Calculations on the boron vacancy neighboring the nitrogen vacancy in cubic boron nitride (space group F-43m) (charge -2, atom: B with 4 N at 1.47 to 1.62 Å, 2.5 Å from the defect) with HSE06 ΔSCF on r²SCAN geometries (remark: such values missed their lab check, which had only other elements) yield a core-level B 1s binding-energy shift (relative to the perfect crystal) of -1.81 eV.
With r²SCAN ΔSCF, we obtain for boron on a lattice site neighboring tin on a lattice site in elemental silicon (charge -1, atom: B with 3 Si at 2.06 Å and 1 Sn at 2.29 Å, part of the defect) (remark: such values missed their lab check, which had only other elements; one k-point can split like atoms by about 0.3 eV) a core-level B 1s binding-energy shift (relative to B on Si's site at charge -1) of -0.11 eV, an initial-state part of the B 1s shift (relative to B on Si's site at charge -1) of -0.05 eV and a final-state (screening) part of the B 1s shift (relative to B on Si's site at charge -1) of -0.06 eV.
With PBEsol ΔSCF on r²SCAN+rVV10 geometries, we obtain for a B atom (bonded to 3 Cl, and to N of the surface) of intact adsorbed BCl3 on β-Si3N4(0001) (6.0 NH2/nm², 6.0 NH/nm²) (coverage 0.67 × 10¹⁴ cm⁻²) (remark: not checked against measurements) a core-level B 1s binding-energy shift (relative to B bonded to 3 Cl in gaseous BCl3) of -3.38 eV.
With HSE06 ΔSCF on r²SCAN geometries, we obtain for B on Si's site next to F on O's site in α-quartz SiO2 (space group P3221) (charge 0, atom: B with 3 O at 1.36 to 1.37 Å, part of the defect) (remark: such values missed their lab check, which had only other elements) a core-level B 1s binding-energy shift (relative to B on Si's site at charge -1) of 1.57 eV.
Calculations on arsenic replacing nitrogen neighboring boron replacing gallium in gallium(III) nitride (charge 0, atom: B with 3 N at 1.63 to 1.65 Å and 1 As at 2.02 Å, part of the defect) with PBEsol ΔSCF on r²SCAN geometries (remark: such values missed their lab check, which had only other elements) yield a core-level B 1s binding-energy shift (relative to B on Ga's site at charge 0) of -0.75 eV.
With PBEsol ΔSCF on r²SCAN geometries, we obtain for boron replacing aluminum neighboring carbon replacing nitrogen in aluminium nitride (charge -1, atom: B with 1 C at 1.63 Å and 3 N at 1.69 to 1.74 Å, part of the defect) (remark: such values missed their lab check, which had only other elements) a core-level B 1s binding-energy shift (relative to B on Al's site at charge 0) of -1.39 eV.
Calculations on a B atom (in BH2; bonded to 2 H, and to 4 Mo of the surface) of the adsorbed product of the step BH3 → BH2* + H* on bare Mo(110) slab (coverage 0.89 × 10¹⁴ cm⁻²) with PBEsol ΔSCF on r²SCAN+rVV10 geometries (remark: not checked against measurements; the product may have lower forms) yield a core-level B 1s binding-energy shift (relative to B bonded to 3 H in gaseous BH3, after adding the adsorbate-free surface's work function) of -4.96 eV.
Calculations on boron replacing silicon neighboring fluorine replacing carbon in 4H-carborundum (4H polytype, charge +2, on the Si site with 4 C at 1.88 to 1.89 Å and the C site with 4 Si at 1.88 to 1.90 Å, atom: B with 3 C at 1.63 to 1.64 Å, part of the defect) with HSE06 ΔSCF on r²SCAN geometries (remark: such values missed their lab check, which had only other elements) yield a core-level B 1s binding-energy shift (relative to B on Si's site at charge -1) of 1.69 eV.